Computed values

hybrid DFT (HSE06) run on O_i near the o-HfO2(100)/a-SiO2 interface, d = 1.2 Å from interface 1 into a-SiO2, bonding: 2 O (q = +2), 1 Hf + 1 Si (q = -2) (remark: one site in one model; a metastable level; this method missed its lab check) finished: ε(0/-1) − E_VBM (orthorhombic HfO2) = 2.74 eV, (0/-1) defect level below EC of o-HfO2 = 3.29 eV, (0/-1) charge transition level above the a-SiO2 VBM = 3.28 eV, trap level (0/-1) below EC of a-SiO2 = 4.20 eV